Simulation summary

Formula, Space group, lab value, Functional, Remark, Result
orthorhombic SrHfO₃(001) on a cubic InP(110) substrate, -, -, r2SCAN+rVV10, -, work of interfacial separation 1.29 J m-2; shortest interfacial contact distance 2.15 angstrom; interface dipole (ID) -1.71 eV
Ba3Au on amorphous HfO2, -, -, r2SCAN meta-GGA, a learned potential made the glass; this method failed a lab check: effective work function on HfO₂, effective work function 3.25 eV
R-3m RbYS2(10-14) on R-3m RbHoSe2(10-14), -, -, r2SCAN+rVV10 with HSE06 band edges, 4f levels left out, E_v(RbYS₂) - E_v(RbHoSe₂) -0.813 eV; E_c(RbYS₂) - E_c(RbHoSe₂) -0.157 eV
In₂AsP(110) contacted by NbSi₂, -, -, r2SCAN meta-GGA, -, interfacial energy σ 1.43 J m-2
"hexagonal PtSb(101̄0) contact to cubic Li₂Te(111), coincidence cell 2", -, -, r2SCAN+rVV10 with HSE06 band edges, this method failed a lab check: a barrier's change between two metals on one substrate, n-type Schottky barrier 1.89 eV; p-type Schottky barrier 1.03 eV
tetragonal Ta₃Si, "P4₂/n, #86", density = 14.11 g/cm³ (PTi3 type), r2SCAN meta-GGA, -, theoretical density 14.12 g/cc; ΔE vs. competing phases -22 meV atom⁻¹; E_coh 7.62 eV/atom; DOS at the Fermi level 0.49 per eV per atom
cubic SrTiO₃(100) on a tetragonal CaGeN₂(001) substrate, -, -, r2SCAN+rVV10, -, work of interfacial separation 2.38 J m-2; shortest interfacial contact distance 1.79 angstrom; interface dipole (ID) -0.0400 eV
BeTe(001) contacted by Tb, -, -, r2SCAN meta-GGA, -, interfacial energy σ -1.64 J m-2
"I4/mmm MoSi2(001) on Fm-3m BaS(100), fit 2", -, -, r2SCAN+rVV10, this method failed a lab check: work of separation, work of interfacial separation 0.714 J m-2
"cubic CaF₂(110)/tetragonal BiOBr(001) interface, coincidence cell 2", -, -, r2SCAN+rVV10 with HSE06 band edges, -, E_v(CaF₂) - E_v(BiOBr) -1.38 eV; E_c(CaF₂) - E_c(BiOBr) 5.32 eV
"cubic Au(110) on a rhombohedral ZnPdF₆(123̄2) substrate, coincidence cell 2", -, -, r2SCAN+rVV10, this method failed a lab check: work of separation, work of interfacial separation 1.05 J m-2
hexagonal Ti(101̄1) on a tetragonal MgGeAs₂(110) substrate, -, -, r2SCAN+rVV10, this method failed a lab check: work of separation, work of interfacial separation 2.91 J m-2
monoclinic Sc₅HfN₅, "C2/m, #12", -, r2SCAN meta-GGA, -, magnetic moment 0.00 μB per atom
cubic YP(100) on a cubic GaP(110) substrate, -, -, r2SCAN+rVV10, this method failed a lab check: work of separation, work of interfacial separation 0.649 J m-2
"rhombohedral InF₃(011̄2) on an orthorhombic Ta₃N₅(001) substrate, coincidence cell 2", -, -, r2SCAN+rVV10, -, work of interfacial separation 1.10 J m-2; shortest interfacial contact distance 2.10 angstrom; interface dipole (ID) 0.584 eV
"tetragonal MgF₂(110) on a tetragonal AgYTe₂(100) substrate, coincidence cell 2", -, -, r2SCAN+rVV10, -, work of interfacial separation 0.357 J m-2; shortest interfacial contact distance 2.22 angstrom; interface dipole (ID) -0.727 eV